Calculated properties

At the GGA-PBEsol level, a zinc interstitial in c-In2O3 (charge state +2) shows a zinc–indium separation for the 2nd through 4th closest neighboring indium atoms of 2.67 Å and a Zn–In stretching force constant for the 2nd to 4th nearest In atoms of 5.1 eV/Å².